compound & system & method & remark & transition level above valence band of amorphous La2O3 (+1/-1) [eV] \\
\hline
H interstitial near the amorphous La₂O₃/amorphous SiO₂ interface & in amorphous La₂O₃, 2.8 Å away from interface 1, relaxed coordination 1 × La + 1 × O in charge state +1 and 4 × La in charge state -1 & r2SCAN & one site in one model; not converged with the cell's size; its depth differs with its charge; the same calculation in HSE06 missed its lab check & 2.42 \\